Simulation summary

Ba2Cu2STeSe (#8) (-1% biaxial strain in the (001) plane) was studied in TASK, where its calculated bandgap energy equals 1.81 eV.
ordered Sn0.5Ge0.25Si0.25 (#115) (-0.5% biaxial strain in the (001) plane) was studied in PBEsol, where its E_strained − E_unstrained equals 0.466 meV atom⁻¹ and its direction-averaged in-plane stress σip (positive for tension) equals -0.464 GPa.
CdHgZn4S2Te4 (#21) was studied in PBEsol, where its me* equals 0.06 m₀.
Within GFN1-xTB (tight binding), ordered Si0.5Sn0.5 (#187) (-1% biaxial strain in the (0001) plane) is found to have an E_strained − E_unstrained of 2.046 meV atom⁻¹ and a direction-averaged in-plane stress σip (positive for tension) of -1.191 GPa.
Within AM05, Cu2CdSnSeTe3 (#8) (+3% uniaxial strain along [010]) is found to have a mean density of states in a window of roughly ±0.2 eV centred on EF of 0.046 states/eV per atom.
TiF2Cl2 (#13) (at 4.5 GPa) was studied in PBEsol+DMFT, where its maximum long-time d-shell magnetic moment in the paramagnetic phase equals 0.000 μ_B and its largest instantaneous d-shell magnetic moment equals 1.185 μ_B.
Within HISS, Sc4Zr (#87) is found to have a volume of 25.1 Å^3/atom.
Within PBEsol, HfZrV2Ge2 (I4mm) is found to have a lowest zone-center optical phonon frequency (negative if imaginary) of 114.8 1/cm.